hydrogen-terminated Si0.5Ge0.5(100) (2×1 reconstruction, one hydrogen atom at each end of every dimer), band of the Ge-H stretch of GeH bonded to Ge and two Si (one mode per cell) at the reacting site after the step Si-H* + Hf(NMe2)4 → Si-Hf(NMe2)3* + HNMe2, cell area 1.2 nm²
functional: rev-vdW-DF2
remark: one random arrangement of the alloy; the product may have lower forms
average interatomic distance in the bonds that stretch: 1.559 angstrom

neutral P atom interacting with a neutral In atom in vacuum, lowest-energy electronic solution found, vs. two non-interacting atoms
functional: scalar-relativistic CCSD(T)
remark: not checked against measurements
pair potential V(r) at r = 2 Å: -0.044 eV
pair potential V(r) at r = 2.2 Å: -1.150 eV

dissociative electron attachment to gas-phase CHF2CHF2 yielding CHF2CF2⁻ + H, parent molecule: 1,1,2,2-tetrafluoroethane
functional: CCSD(T)//ωB97X-D3(BJ)
remark: not checked against measurements
thermochemical threshold E_th(0 K): 2.78 eV

bare Pt(111) slab, tetrakis(dimethylamido)hafnium adsorbed on a full inhibitor layer of aniline (bound by aniline → aniline*; 1.8 per nm²), less one molecule per cell,, 1.67 nm² supercell
functional: r2SCAN+rVV10
remark: not checked against measurements
molecular adsorption energy (negative if bound): -2.73 eV

the gas-phase dissociative electron attachment e⁻ + NEt3 → NEt2 + C2H5⁻, parent molecule: triethylamine
functional: PBE0-D3(BJ)//ωB97X-D3(BJ)
remark: not checked against measurements
thermochemical threshold E_th(0 K): 3.35 eV

clean TiN(100), reaction Ta(NMe2)5 → C10H29N5Ta* + H* (by C-H scission, with the H going to the surface's N; Ta(NMe2)5 = pentakis(dimethylamido)tantalum), cell footprint 1.16 nm², gas pressure set to 10 Pa
functional: transition-state theory on optB88-vdW//r2SCAN+rVV10
remark: r2SCAN+rVV10 missed its lab check on sticking probabilities; crowded by its periodic images; with estimated vibrations
log10 of the first-order rate constant for reaction of the adsorbed species, in s⁻¹, at 250 °C: 5.0

free-standing slab model of the anatase (I41/amd) TiO2 (112) surface containing 6 cation layers, with 3 adsorbed HF per face in a 29 Å² surface unit cell
functional: r2SCAN on r2SCAN+rVV10 geometries
remark: not checked against measurements
specific surface energy (mean of both faces, relative to the crystal and free HF at 0 K): -1.09 J/m^2
[E(slab + n HF) − E(bare slab) − n E(HF)]/n: -1.260 eV

an O vacancy near the interface of amorphous HfO2 on amorphous InGa3Zn2O8, 1.7 Å into the amorphous InGa3Zn2O8 from interface 2, at a site bonded to 2 Ga + 1 In + 1 Zn, Fermi level at the VBM of amorphous InGa3Zn2O8, against O2 molecules
functional: HISS
remark: one site in one model; includes a wider rearrangement of the stack; not checked against measurements
formation energy for a defect charge of 0: 4.04 eV